Calculated properties

| Compound | Space group | System | Theory | Remark | Result |
|---|---|---|---|---|---|
| clean (111) surface of rhodium | - | band of the C-H stretch of CH3 bonded to C (the lower in wavenumber of 2 such; one mode per cell) at the reacting site before the step Et* + H* → C2H6 (earlier: C2H6 dissociates at a bond to H), 1.0 nm² cell | PBEsol | not checked against measurements | infrared intensity (per cell, field normal to the surface) 16 km/mol |
| Sr5Zr4O13 | Cmc21 | - | DD-PBE0 on r²SCAN+rVV10 geometries | - | calculated band gap 5.84 eV |